(010) 180° domain wall in orthorhombic Pca21 ZrO₂, same tetragonal pattern in both domains, half-unit-cell polar-layer offset, 0% strain along a and +3% along b, both perpendicular to the polarization
functional: r2SCAN+rVV10
mean bond length of Zr (inside a domain): 2.175 Å
mean bond length of Zr (at the wall): 2.209 Å
mean bond length of Zr (at the moving wall's transition state): 2.254 Å